Simulation summary

Task: estimate the optB86b-vdW result for a rhombohedral-stacked MoSe2 bilayer in the AbA BcB configuration (strain: +2% biaxial, stacking order: bottom → top, anions: uppercase) (remark: not checked against measurements; sensitive to the choice of valence shells).
Answer: interlayer spacing between the facing atomic planes 3.125 Å

Q: What does DFT (LDA) give for an antiparallel bilayer of GaSe in AbbA BaaB stacking (registry given bottom first, anions in caps) (remark: not checked against measurements)?
A: The interlayer spacing between the facing atomic planes is 3.143 Å, the interlayer shear mode of rigid layers is 13.1 cm-1 and the interlayer breathing mode of rigid layers is 25.7 cm-1.

Task: estimate the r2SCAN+rVV10 result for a parallel heterobilayer of SnS2 on GaSe with AbbA BcA stacking (registry given bottom first, anions in caps, strained to a shared lattice constant a) (remark: not checked against measurements).
Answer: interlayer spacing between the facing atomic planes 3.174 Å, electrostatic potential step (vacuum above minus below) -87.4 mV, interlayer shear mode of rigid layers 16.1 cm-1, interlayer breathing mode of rigid layers 28.6 cm-1 and electron transfer from the lower layer to the upper 2.96 ×10¹² cm⁻²

Q: What does r2SCAN+rVV10 give for a parallel heterobilayer of SnSe2 on GaSe with AbbA BcA stacking (registry given bottom first, anions in caps, strained to a shared lattice constant a) (remark: not checked against measurements)?
A: The interlayer spacing between the facing atomic planes is 3.244 Å, the electrostatic potential step (vacuum above minus below) is -61.8 mV, the interlayer shear mode of rigid layers is 13.6 cm-1, the interlayer breathing mode of rigid layers is 25.6 cm-1 and the electron transfer from the lower layer to the upper is 2.08 ×10¹² cm⁻².

Q: What does DFT (LDA) give for antiparallel bilayer HfS2 with AbC AcB stacking (strain: +2% biaxial, stacking order: bottom → top, anions: uppercase) (remark: not checked against measurements)?
A: The interlayer spacing between the facing atomic planes is 2.901 Å, the electrostatic potential step (vacuum above minus below) is 40.8 mV, the interlayer shear mode of rigid layers is 13.1 cm-1, the interlayer breathing mode of rigid layers is 32.2 cm-1 and the mean electrostatic potential at the upper layer's atoms minus the lower's is 30.3 mV.

Q: What does rev-vdW-DF2 give for an antiparallel bilayer of MoS2 in AbA BaB stacking (registry given bottom first, anions in caps) (remark: not checked against measurements; sensitive to the choice of valence shells)?
A: The interlayer spacing between the facing atomic planes is 3.049 Å.

Q: What does r2SCAN+rVV10 give for monolayer SnSe2 on monolayer ZrSe2 in antiparallel AbC AcB stacking (registry given bottom first, anions in caps, strained to a shared lattice constant a) (remark: not checked against measurements)?
A: The interlayer spacing between the facing atomic planes is 3.110 Å, the electrostatic potential step (vacuum above minus below) is 61.3 mV, the interlayer shear mode of rigid layers is 15.3 cm-1, the interlayer breathing mode of rigid layers is 29.1 cm-1 and the electron transfer from the lower layer to the upper is -0.78 ×10¹² cm⁻².

Q: What does rev-vdW-DF2 give for antiparallel bilayer HfSe2 with AbC AcB stacking (at 1 GPa vertical pressure, sites listed from the bottom up, capitals for anions) (remark: not checked against measurements; sensitive to the choice of valence shells)?
A: The interlayer spacing between the facing atomic planes is 2.978 Å.

Task: estimate the optB86b-vdW result for antiparallel bilayer SnSe2 with AbC AcB stacking (at 4 GPa vertical pressure, sites listed from the bottom up, capitals for anions) (remark: not checked against measurements; sensitive to the choice of valence shells).
Answer: interlayer spacing between the facing atomic planes 2.463 Å

Q: What does DFT (LDA) give for monolayer MoSe2 capped with one WSSe layer (Se-W-S, S facing up) in AbA BaB stacking order (registry given bottom first, anions in caps, strained to a shared lattice constant a) (remark: not checked against measurements)?
A: The interlayer spacing between the facing atomic planes is 3.068 Å, the electrostatic potential step (vacuum above minus below) is -647.0 mV, the interlayer shear mode of rigid layers is 20.2 cm-1 and the interlayer breathing mode of rigid layers is 30.7 cm-1.

Task: estimate the r2SCAN+rVV10 result for a 0°-aligned BN/BN bilayer (bottom layer Ab, top layer Bc) (at 0.5 GPa vertical pressure, sites listed from the bottom up, capitals for anions) (remark: not checked against measurements).
Answer: interlayer spacing between the facing atomic planes 3.247 Å, electrostatic potential step (vacuum above minus below) 129.3 mV, interlayer shear mode of rigid layers 38.7 cm-1, interlayer breathing mode of rigid layers 95.3 cm-1, mean electrostatic potential at the upper layer's atoms minus the lower's 126.1 mV and electron transfer from the lower layer to the upper -3.41 ×10¹² cm⁻²

Task: estimate the r2SCAN+rVV10 result for a van der Waals stack of two identically oriented H-MoTe2 monolayers arranged as AbA BcB (strain: -1% biaxial, stacking order: bottom → top, anions: uppercase) (remark: not checked against measurements).
Answer: interlayer spacing between the facing atomic planes 3.596 Å, electrostatic potential step (vacuum above minus below) -46.8 mV, interlayer shear mode of rigid layers 14.1 cm-1, interlayer breathing mode of rigid layers 23.2 cm-1, splitting of the top two valence bands at K 54 meV and mean electrostatic potential at the upper layer's atoms minus the lower's -44.3 mV

Q: What does optB86b-vdW give for monolayer PtSe2 on monolayer HfSe2 in antiparallel AbC AcB stacking (registry given bottom first, anions in caps, strained to a shared lattice constant a) (remark: not checked against measurements; sensitive to the choice of valence shells)?
A: The interlayer spacing between the facing atomic planes is 3.022 Å.

Task: estimate the optB86b-vdW result for an antiparallel bilayer of PtSe2 on SnS2 in AbC AcB stacking (sites lettered from the bottom, anions in capitals, strained to a common lattice) (remark: not checked against measurements; sensitive to the choice of valence shells).
Answer: interlayer spacing between the facing atomic planes 2.939 Å

Task: estimate the r2SCAN+rVV10 result for a bilayer of α-In2Se3-type Ga2Se3 (fourfold side down) in AbBcA BaAcB stacking (registry given bottom first, anions in caps).
Answer: interlayer spacing between the facing atomic planes 3.276 Å, interlayer shear mode of rigid layers 12.0 cm-1 and interlayer breathing mode of rigid layers 22.1 cm-1

Task: estimate the optB86b-vdW result for a parallel bilayer of boron phosphide on WS2 in AbA Bc stacking (registry given bottom first, anions in caps, strained to a shared lattice constant a) (remark: not checked against measurements; sensitive to the choice of valence shells).
Answer: interlayer spacing between the facing atomic planes 3.290 Å

Q: What does r2SCAN+rVV10 give for a parallel bilayer of InSe in AbbA BccB stacking (at -1% biaxial strain, sites lettered from the bottom, anions in capitals) (remark: not checked against measurements)?
A: The interlayer spacing between the facing atomic planes is 3.142 Å, the electrostatic potential step (vacuum above minus below) is -4.5 mV, the interlayer shear mode of rigid layers is 12.4 cm-1, the interlayer breathing mode of rigid layers is 22.7 cm-1, the mean electrostatic potential at the upper layer's atoms minus the lower's is -4.7 mV and the electron transfer from the lower layer to the upper is 0.36 ×10¹² cm⁻².

Task: estimate the rev-vdW-DF2 result for a rhombohedral-stacked WSe2 bilayer in the AbA BcB configuration (strain: -2% biaxial, stacking order: bottom → top, anions: uppercase) (remark: not checked against measurements; sensitive to the choice of valence shells).
Answer: interlayer spacing between the facing atomic planes 3.219 Å

Q: What does r2SCAN+rVV10 give for a rhombohedral-stacked WS2 bilayer in the AbA BcB configuration (at 0.5 GPa vertical pressure, sites listed from the bottom up, capitals for anions) (remark: not checked against measurements)?
A: The interlayer spacing between the facing atomic planes is 3.071 Å, the electrostatic potential step (vacuum above minus below) is -61.1 mV, the interlayer shear mode of rigid layers is 18.1 cm-1, the interlayer breathing mode of rigid layers is 31.9 cm-1, the splitting of the top two valence bands at K is 69 meV and the mean electrostatic potential at the upper layer's atoms minus the lower's is -60.4 mV.

Task: estimate the optB86b-vdW result for a parallel heterobilayer of CdBr2 on InSe with AbbA BcA stacking (registry given bottom first, anions in caps, strained to a shared lattice constant a) (remark: not checked against measurements; sensitive to the choice of valence shells).
Answer: interlayer spacing between the facing atomic planes 3.117 Å

Task: estimate the DFT (LDA) result for antiparallel bilayer SnS2 with AbC AcB stacking (at 1 GPa vertical pressure, sites listed from the bottom up, capitals for anions) (remark: not checked against measurements).
Answer: interlayer spacing between the facing atomic planes 2.634 Å, electrostatic potential step (vacuum above minus below) 39.9 mV, interlayer shear mode of rigid layers 27.8 cm-1, interlayer breathing mode of rigid layers 42.8 cm-1 and mean electrostatic potential at the upper layer's atoms minus the lower's 40.7 mV

Task: estimate the rev-vdW-DF2 result for monolayer SnS2 on monolayer HfS2 (parallel, AbC AbC stacking) (registry given bottom first, anions in caps, strained to a shared lattice constant a) (remark: not checked against measurements; sensitive to the choice of valence shells).
Answer: interlayer spacing between the facing atomic planes 2.946 Å

Q: What does optB86b-vdW give for antiparallel bilayer PtSe2 with AbC AcB stacking (at 8 GPa vertical pressure, sites listed from the bottom up, capitals for anions) (remark: not checked against measurements; sensitive to the choice of valence shells)?
A: The interlayer spacing between the facing atomic planes is 2.308 Å.

Task: estimate the optB86b-vdW result for a bilayer of MoSSe (Se-Mo-S from the bottom) on MoSe2 in AbA BcB stacking (sites lettered from the bottom, anions in capitals, strained to a common lattice) (remark: not checked against measurements; sensitive to the choice of valence shells).
Answer: interlayer spacing between the facing atomic planes 3.199 Å

Q: What does optB86b-vdW give for a parallel bilayer of GaS on H-MoTe2 in AbA BccB stacking (sites lettered from the bottom, anions in capitals, strained to a common lattice) (remark: not checked against measurements; sensitive to the choice of valence shells)?
A: The interlayer spacing between the facing atomic planes is 3.283 Å.

Q: What does optB86b-vdW give for a bilayer of MoSSe (Se-Mo-S from the bottom) on MoSSe (S-Mo-Se from the bottom) in AbA BaB stacking (registry given bottom first, anions in caps) (remark: not checked against measurements; sensitive to the choice of valence shells)?
A: The interlayer spacing between the facing atomic planes is 3.200 Å.

Task: estimate the r2SCAN+rVV10 result for a parallel bilayer of GaSe-type AlS on H-MoTe2 in AbA BccB stacking (registry given bottom first, anions in caps, strained to a shared lattice constant a) (remark: not checked against measurements).
Answer: interlayer spacing between the facing atomic planes 3.440 Å, electrostatic potential step (vacuum above minus below) 78.1 mV, interlayer shear mode of rigid layers 17.7 cm-1, interlayer breathing mode of rigid layers 31.9 cm-1 and electron transfer from the lower layer to the upper -1.38 ×10¹² cm⁻²

Task: estimate the rev-vdW-DF2 result for a bilayer of GaSe-type Ga2SSe (Se-Ga-Ga-S from the bottom) on H-MoTe2 in AbA BaaB stacking (sites lettered from the bottom, anions in capitals, strained to a common lattice) (remark: not checked against measurements; sensitive to the choice of valence shells).
Answer: interlayer spacing between the facing atomic planes 3.338 Å

Q: What does DFT (LDA) give for a vdW bilayer of Ga2S3 with α-In2Se3-type layers stacked AcBbA BcCaB and their four-coordinate sides in contact (registry given bottom first, anions in caps) (remark: not checked against measurements)?
A: The interlayer spacing between the facing atomic planes is 3.024 Å, the electrostatic potential step (vacuum above minus below) is -15.6 mV, the interlayer shear mode of rigid layers is 16.2 cm-1, the interlayer breathing mode of rigid layers is 28.3 cm-1 and the mean electrostatic potential at the upper layer's atoms minus the lower's is -17.7 mV.

Q: What does optB86b-vdW give for a Janus H-WSTe monolayer (S-W-Te, Te facing up) on a single MoSe2 layer in AbA BaB registry (registry given bottom first, anions in caps, strained to a shared lattice constant a) (remark: not checked against measurements; sensitive to the choice of valence shells)?
A: The interlayer spacing between the facing atomic planes is 3.108 Å.

Q: What does r2SCAN+rVV10 give for 2L α-In2Se3 (AcBbA/BcCaB, tetrahedral sides inward) (strain: -4% biaxial, stacking order: bottom → top, anions: uppercase) (remark: not checked against measurements; a layer's own planes slip at some shifts, so it may keep its form only by symmetry)?
A: The interlayer spacing between the facing atomic planes is 3.191 Å, the electrostatic potential step (vacuum above minus below) is -8.3 mV, the interlayer shear mode of rigid layers is 10.7 cm-1, the interlayer breathing mode of rigid layers is 20.9 cm-1, the mean electrostatic potential at the upper layer's atoms minus the lower's is -8.8 mV and the electron transfer from the lower layer to the upper is 0.37 ×10¹² cm⁻².

Q: What does rev-vdW-DF2 give for a parallel-aligned ZrSe2 homobilayer with AbC/AbC registry (registry given bottom first, anions in caps) (remark: not checked against measurements; sensitive to the choice of valence shells)?
A: The interlayer spacing between the facing atomic planes is 2.963 Å.